Simulation summary

[r²SCAN] Mg₅PdPt₆ (Immm, no. 71): mean Bader effective charge QB of Mg = 1.63 e, mean Bader effective charge QB of Pd = -0.32 e, mean Bader effective charge QB of Pt = -1.30 e
[r²SCAN] RhGeSe (P2₁, no. 4): mean Bader effective charge QB of Rh = -0.17 e, mean Bader effective charge QB of Ge = 0.51 e, mean Bader effective charge QB of Se = -0.33 e
[r²SCAN] YTiO₃F (C2/m, no. 12): mean Bader effective charge QB of Y = 2.31 e, mean Bader effective charge QB of Ti = 2.34 e, mean Bader effective charge QB of O = -1.27 e, mean Bader effective charge QB of F = -0.84 e
[r²SCAN] AgAu₄Ge (Amm2, no. 38): mean Bader effective charge QB of Ag = 0.26 e, mean Bader effective charge QB of Au = -0.17 e, mean Bader effective charge QB of Ge = 0.41 e
[r²SCAN] Mg₂Ti₄CN (P3̄m1, no. 164): mean Bader effective charge QB of Mg = 1.14 e, mean Bader effective charge QB of Ti = 0.57 e, mean Bader effective charge QB of C = -2.59 e, mean Bader effective charge QB of N = -2.00 e
[r²SCAN] YRh3Si7 (R-3c): mean Bader effective charge QB of Y = 1.79 e, mean Bader effective charge QB of Rh = -1.25 e, mean Bader effective charge QB of Si = 0.28 e
[r²SCAN] CsPa₂O₆ (Fd3̄m, no. 227): mean Bader effective charge QB of Cs = 0.93 e, mean Bader effective charge QB of Pa = 3.00 e, mean Bader effective charge QB of O = -1.15 e
[r2SCAN+rVV10] Pb₄BiO₄(PO₄) (P1̄, no. 2): mean Bader effective charge QB of Pb = 1.33 e, mean Bader effective charge QB of Bi = 1.88 e, mean Bader effective charge QB of P = 3.85 e, mean Bader effective charge QB of O = -1.38 e
[r²SCAN] NiAlAs (F-43m): mean Bader effective charge QB of Ni = -1.22 e, mean Bader effective charge QB of Al = 2.03 e, mean Bader effective charge QB of As = -0.81 e
[r²SCAN] Sr₄NF₅ (Immm, no. 71): mean Bader effective charge QB of Sr = 1.59 e, mean Bader effective charge QB of N = -2.00 e, mean Bader effective charge QB of F = -0.87 e
[r2SCAN+rVV10] Y5PTe5 (C2/m): mean Bader effective charge QB of Y = 1.77 e, mean Bader effective charge QB of P = -2.07 e, mean Bader effective charge QB of Te = -1.35 e
[r2SCAN+rVV10] RaMg₂As₂ (P3̄m1, no. 164): mean Bader effective charge QB of Ra = 1.36 e, mean Bader effective charge QB of Mg = 1.58 e, mean Bader effective charge QB of As = -2.26 e
[r²SCAN] Li₂BaZn₂Si₂ (R3̄m, no. 166): mean Bader effective charge QB of Li = 0.86 e, mean Bader effective charge QB of Ba = 1.25 e, mean Bader effective charge QB of Zn = -0.22 e, mean Bader effective charge QB of Si = -1.26 e
[r²SCAN] HfPt₂Al₃ (Pmc2₁, no. 26): mean Bader effective charge QB of Hf = 1.79 e, mean Bader effective charge QB of Pt = -3.62 e, mean Bader effective charge QB of Al = 1.82 e
[r2SCAN+rVV10] GeF₂ (C2/c, no. 15): mean Bader effective charge QB of Ge = 1.52 e, mean Bader effective charge QB of F = -0.76 e
[r2SCAN+rVV10] C₁₈H₁₀Br₂N₂O₄ (P2₁/c, no. 14): mean Bader effective charge QB of C = 0.30 e, mean Bader effective charge QB of H = 0.21 e, mean Bader effective charge QB of O = -1.19 e, mean Bader effective charge QB of N = -1.29 e, mean Bader effective charge QB of Br = -0.04 e
[r2SCAN+rVV10] Na₄MgBr₆ (Cc, no. 9): mean Bader effective charge QB of Na = 0.88 e, mean Bader effective charge QB of Mg = 1.69 e, mean Bader effective charge QB of Br = -0.87 e
[r2SCAN+U] Ba2Cu3CmO6 (P4/mmm): mean Bader effective charge QB of Ba = 1.54 e, mean Bader effective charge QB of Cu = 0.86 e, mean net Bader charge per curium atom = 2.10 e, mean Bader effective charge QB of O = -1.29 e
[r²SCAN] Li₅Ba₂As₃ (Cmc2₁, no. 36): mean Bader effective charge QB of Li = 0.86 e, mean Bader effective charge QB of Ba = 1.26 e, mean Bader effective charge QB of As = -2.27 e
[r2SCAN+rVV10] Rb3ICl2 (P-3m1): mean Bader effective charge QB of Rb = 0.84 e, mean Bader effective charge QB of I = -0.81 e, mean Bader effective charge QB of Cl = -0.86 e
[r²SCAN] IrPd₄Pt₄ (I4/mmm, no. 139): mean Bader effective charge QB of Ir = 0.13 e, mean Bader effective charge QB of Pd = 0.10 e, mean Bader effective charge QB of Pt = -0.13 e
[r²SCAN] EuHg (Pm3̄m, no. 221): mean Bader effective charge QB of Eu = 1.22 e, mean Bader effective charge QB of Hg = -1.22 e
[r²SCAN] Mg2Pd3Ga (Cmmm): mean Bader effective charge QB of Mg = 1.59 e, mean Bader effective charge QB of Pd = -1.21 e, mean Bader effective charge QB of Ga = 0.44 e
[r²SCAN] K2NaCa2TiSi7O19(OH) (P-1): mean Bader effective charge QB of K = 0.90 e, mean Bader effective charge QB of Na = 0.89 e, mean Bader effective charge QB of Ca = 1.63 e, mean Bader effective charge QB of Ti = 2.39 e, mean Bader effective charge QB of H = 0.63 e, mean Bader effective charge QB of Si = 3.33 e